DFT results

- a free-standing (110) film of 6 cation layers cut from tetragonal (P42/nmc) Hf0.5Zr0.5O2, indexed on a 3.6 × 3.6 × 5.2 Å cell, Hf and Zr in alternate planes, with 2 H2O taken up on each face per 26 Å² cell: PBEsol on r²SCAN+rVV10 geometries (remark: not checked against measurements; it may have no barrier to the lower form; only metastable) energy relative to the bulk monoclinic (P21/c) phase and free H2O at 0 K 21.5 meV per cation
- substrate-free ZrO2 film 5 cation layers thick, cut parallel to the (101) plane of the tetragonal P42/nmc crystal, indexed on a 3.6 × 3.6 × 5.2 Å cell, with 2 H2O taken up on each face per 45 Å² cell: r²SCAN+rVV10 (remark: not checked against measurements) effective coordination number in cation layer 1 (counted from the surface, mean of both faces) 5.8, effective coordination number in cation layer 2 (counted from the surface, mean of both faces) 6.3, effective coordination number in cation layer 3 (counted from the surface, mean of both faces) 6.4
- added La atom in a-SiN:H (H content 20 at.%), Fermi level at mid-gap: DD-PBE0 on r²SCAN geometries (remark: not checked against measurements; the glass is a bond-switching model; the guest binds to a flaw of the glass in some cells) most stable charge state 1 e
- cubic Cu (Fm-3m), Ta_Cu at the 1/2⟨110⟩ edge dislocation, Burgers vector 1/2⟨110⟩, line along ⟨112⟩, glide plane (111), one defect per 8.7 Å of line: DFT-PBEsol distance from Ta to its nearest atom (in the bulk) 2.58 Å, Löwdin charge of Ta (in the bulk) -0.59 e
- reaction RuCp2(g) + 20 N2O(g) → Ru(s) + 10 CO2(g) + 5 H2(g) + 20 N2(g): RPBE//rev-vdW-DF2 (remark: this method missed its lab check, putting depositions too far uphill) electronic reaction energy -47.92 eV, reaction free energy with each gas at 1 bar (200 °C) -59.13 eV, reaction free energy with each gas at 1 bar (300 °C) -61.11 eV, reaction free energy with each gas at 1 bar (400 °C) -63.14 eV
- gaseous TeOF, name: fluorooxotellurium: ωB97M-V without VV10//ωB97X-D3(BJ) (remark: not checked against measurements) mean static electronic polarizability 5.93 Å³
- near-interfacial H_i defect in an a-HfO2/a-InGaZn4O7 stack, 5.8 Å into the amorphous HfO2 from interface 2, bonded to 1 O at charge +1, bonded to 2 Hf at charge -1: HISS (remark: one site in one model; one charge is only metastable; its depth differs with its charge; the same calculation in HSE06 missed its lab check) transition level above valence band of amorphous InGaZn4O7 (+1/0) 6.57 eV, transition level above valence band of amorphous InGaZn4O7 (+1/-1) 4.61 eV
- rutile TiO2 supercell (8 formula units) with 2 Hf substituting for Ti, one quasi-random cell, stress-free, space group P1: r²SCAN+rVV10 (remark: not checked against measurements) calculated band gap 2.53 eV
- TiN(111), with a full layer of NH in the places of the next N, etch step *Ti + *NH2 + HF(g) → *Ti-F + NH3(g) (HF turning NH2 into NH3; once the site has reacted with 1 HF), 0.93 nm² cell: RPBE//r²SCAN+rVV10 (remark: not checked against measurements; a better way to the gas may need less) overall barrier (largest rise from any state to a later one, desorption included) 0.37 eV
- first transition state in the aqueous cleavage of the Si-O bond of Si(OSi(OH)3)(OH)2-OSi(OH)3 (a cluster model of SiO2) by HF, 3 further explicit waters, etchant at 1 mol/L, associative path; at this point: Si-F forms: ωB97M-V/SMD//B3LYP-D4 Si-O Wiberg bond order (bond to the leaving group) 0.67, intrinsic atomic orbital charge on the central Si 1.92 e, intrinsic atomic orbital charge on the leaving O -1.02 e, Si-F Wiberg bond order (forming bond) 0.23
- non-crystalline InGaZnO4 formed by cooling at 270 kelvin per picosecond, In atom (bonded to 4 O; 3.42 Å from the defect) at interstitial H (charge +1; as a hydroxyl; nearest metals Zn at 2.4 Å, Zn at 2.5 Å, Ga at 2.6 Å, In at 2.8 Å and Zn at 2.8 Å): LAK on r²SCAN geometries (remark: such values missed their lab check, which had only other elements; a learned potential made the glass; includes a lasting rearrangement of the glass) quadrupole coupling C_Q of ¹¹⁵In 147 MHz
- hydroxylated (101) face of α-cristobalite (SiO2) bearing 4.9 Q³ silanols per nm², etch step (*O)3Si(OH) + H2O(g) → (*O)2Si(OH)2 + *OH (H2O breaking the Si-O back bond, with a neighbouring group of the surface as the proton's relay), 1.63 nm² cell: transition-state theory on HSE06-D3(BJ)//r²SCAN+rVV10 with a ωB97M-V cluster correction (remark: r2SCAN+rVV10 missed its lab check on barriers; a higher saddle may lie on the way; a lower path may exist) log10 of the rate of crossing the barrier in s⁻¹ (from the gas at 1 Torr, per free site, 25 °C) -29.2, log10 of the rate of crossing the barrier in s⁻¹ (from the gas at 1 Torr, per free site, 250 °C) -16.2, log10 of the rate of crossing the barrier in s⁻¹ (from the gas at 1 Torr, per free site, 600 °C) -9.3, log10 of the rate constant of crossing the barrier in s⁻¹ (from the adsorbed state, 25 °C) -28.9, log10 of the rate constant of crossing the barrier in s⁻¹ (from the adsorbed state, 250 °C) -11.4, log10 of the rate constant of crossing the barrier in s⁻¹ (from the adsorbed state, 600 °C) -2.2
- substitutional tin (Sn_Zn) with additional hydrogen near the a-Al2O3/a-InGaZn4O7 heterointerface, 0.3 Å into the amorphous InGaZn4O7 from interface 1: HISS (remark: one site in one model; shallow levels aren't counted; its depth differs with its charge) stable charge with the Fermi level at the VBM of amorphous InGaZn4O7 3 e, stable charge with the Fermi level at the CBM of amorphous InGaZn4O7 1 e
- bare monoclinic HfO2(001), etch step *Hf + *OH + HF(g) → *Hf-F + H2O(g) (HF turning OH into H2O; once the site has reacted with 1 HF), 1.06 nm² cell: r²SCAN+rVV10 (remark: the surface is metastable, as it has a lower form) Bader charge of the reacting O atom at the transition state -1.32 e, Bader charge of the reacting F atom at the transition state -0.74 e, Bader charge of the reacting H atom at the transition state 0.68 e
- AlN in the flat-layer P6_3/mmc-type hexagonal structure (planarity imposed), with Mg on 8.33% and Hf on 8.33% of cation sites, stress-free, one quasi-random Al40Mg4Hf4N48 cell: r²SCAN+rVV10 (remark: not checked against measurements) lattice constant a 3.347 Å, lattice constant c 4.222 Å
- gaseous Sn(SiCl3)Cl3, name: trichloro(trichlorosilyl)tin: ωB97M-V without VV10//ωB97X-D3(BJ) dipole moment 2.37 D